First-principles data

cubic MnCo2Ti (#225), neutral Ti vacancy, 32-atom cell, chemical potentials of the pure elements | LDA | formation energy: 3.20 eV
InAlN2 (I-42d), neutral Al-on-In antisite, 32-atom cell, from the pure elements | r2SCAN+D4 (remark: doubtful: it includes the strain energy of another functional's geometry) | formation energy: -2.39 eV
AgLi5AlSn (R3m), neutral Li vacancy (next to 3 Ag, 3 Al, 7 Li and 1 Sn), 32-atom cell, from the pure elements | MACE-MPA-0 (machine-learned potential) | formation energy: 1.14 eV
tetragonal InLi3 (#139), neutral Li vacancy (site 2 of 2), supercell size: 32 atoms, chemical potential limit: Li-rich | PET-MAD-S 1.6 (machine-learned potential) | formation energy: 0.98 eV
tetragonal SnHgMg6 (#123), neutral Hg vacancy, 32-atom cell, chemical potentials of the pure elements | PET-OMat-S (machine-learned potential) | formation energy: 1.36 eV
orthorhombic ordered Ge0.875Si0.125 (#38), neutral Ge vacancy (site 1 of 5), supercell size: 32 atoms, chemical potential limit: Si-rich | SevenNet-0 (machine-learned potential) | formation energy: 1.69 eV
trigonal Zn6S2Se3Te (#156), neutral S vacancy (site 1 of 2), 36-atom cell, chemical potentials of the pure elements | PBE (remark: doubtful: it includes the strain energy of another functional's geometry) | formation energy: 3.22 eV
cubic SrTiO3 (Pm-3m), neutral Ti-on-Sr antisite, 40-atom cell, from the pure elements | MACE-MPA-0+D3(BJ) (machine-learned potential) | formation energy: 4.75 eV
Ga5PAs4 (Cm), neutral P-on-As antisite (site 4 of 4), 30-atom cell, from the pure elements | MACE-MPA-0+D3(BJ) (machine-learned potential) | formation energy: -0.22 eV
In2SeS (Pmn21), neutral Se-on-In antisite (next to 1 In and 3 S), 32-atom cell, from the pure elements | r2SCAN+D3(BJ) (remark: doubtful: it includes the strain energy of another functional's geometry) | formation energy: 2.87 eV
monoclinic ordered Ta0.5Nb0.5P (#8), neutral P on the Ta site (site 1 of 3), 36-atom cell, chemical potentials of the pure elements | PBEsol | formation energy: 4.17 eV
trigonal W2Nb2S5Se3 (#156), neutral Nb on the W site (next to 3 S and 3 Se), 48-atom cell, chemical potentials of the pure elements | r2SCAN+D3(BJ) (remark: doubtful: the cell isn't fully relaxed) | formation energy: -1.05 eV
CuPt-type GaAs0.5Sb0.5, neutral Sb on the Ga site (next to 3 As and 1 Sb), 28-atom cell, chemical potentials of the pure elements | PBE | formation energy: 1.56 eV
rhombohedral LuRbOS (#160), neutral native Rb interstitial, 28-atom cell, chemical potentials of the pure elements | PBEsol (remark: doubtful: it includes the strain energy of another functional's geometry) | formation energy: 3.85 eV
orthorhombic KCl (#71), neutral Cl vacancy, in-plane strain: -1% biaxial, plane: (110), cell size: 32 atoms, μ_Cl at the Cl-rich limit | r2SCAN | formation energy: 4.90 eV
InZr2C MAX phase, neutral In vacancy, 32-atom cell, chemical potentials of the pure elements | PET-MAD-S 1.6 (machine-learned potential) | formation energy: 2.62 eV
rhombohedral InScO3 (#155), neutral native Sc interstitial, 40-atom cell, chemical potentials of the pure elements | LDA (remark: doubtful: it includes the strain energy of another functional's geometry) | formation energy: 0.06 eV
orthorhombic HfNBr (#59), neutral Hf vacancy, 24-atom cell, chemical potentials of the pure elements | PBE+D3(BJ) | formation energy: 12.10 eV
trigonal ordered InSe0.75S0.25 (#156), neutral In vacancy (site 2 of 4), 32-atom cell, chemical potentials of the pure elements | PBE+D3(BJ) | formation energy: 2.46 eV
monoclinic PdPtGeSi (#6), neutral Ge vacancy (next to 2 Pd, 4 Pt and 2 Si), 32-atom cell, chemical potentials of the pure elements | r2SCAN (remark: doubtful: it includes the strain energy of another functional's geometry) | formation energy: 0.43 eV
trigonal ordered Ga0.75Al0.25P (#156), neutral Al on the Ga site (site 3 of 3), 32-atom cell, chemical potentials of the pure elements | r2SCAN+D3(BJ) (remark: doubtful: it includes the strain energy of another functional's geometry) | formation energy: -0.47 eV
hexagonal Ga3Pd2La (#191), neutral Pd on the Ga site, 36-atom cell, chemical potentials of the pure elements | SevenNet-l3i5 (machine-learned potential) | formation energy: -0.26 eV
orthorhombic NbTiGe4 (#22), neutral O at an interstitial site, 36-atom cell, chemical potentials of the pure elements | PBEsol | formation energy: -0.18 eV
orthorhombic TiVSi2 (#47), neutral Ti on the vanadium site, 32-atom cell, chemical potentials of the pure elements | PBE | formation energy: -0.41 eV
HgIn (R-3m), neutral O interstitial, 32-atom cell, Hg-rich | LAK (remark: doubtful: it includes the strain energy of another functional's geometry) | formation energy: -2.25 eV
tetragonal Si3C (#115), neutral Si vacancy (next to 2 C), supercell size: 32 atoms, chemical potential limit: C-rich | r2SCAN | formation energy: 1.37 eV
orthorhombic Pt2VSi3 (#26), neutral Pt on the vanadium site, 24-atom cell, chemical potentials of the pure elements | LDA | formation energy: 0.83 eV
trigonal Al2InP2As (#156), neutral As vacancy, 24-atom cell, chemical potentials of the pure elements | PBEsol (remark: doubtful) | formation energy: 1.89 eV
MgO, neutral O vacancy, supercell size: 54 atoms, chemical potential limit: Mg-rich | PBEsol | formation energy: 1.25 eV
hexagonal NbMoS4 (#187), neutral Mo vacancy, 24-atom cell, chemical potentials of the pure elements | optB88-vdW (remark: doubtful: it includes the strain energy of another functional's geometry) | formation energy: 6.42 eV
beta-Co, neutral single vacancy, 27-atom cell, chemical potentials of the pure elements | PBEsol (remark: doubtful: it includes the strain energy of another functional's geometry) | formation energy: 2.16 eV [measured: Co (fcc, Fm-3m): vacancy formation energy 1.25 eV (polycrystal, 833 to 1333 K, inferred from quenched-in internal friction, attribution to single vacancies uncertain, quenching)]
Zr6CN5 (P2/m), neutral C-on-N antisite (site 2 of 3), 24-atom cell, from the pure elements | PBEsol | formation energy: 1.85 eV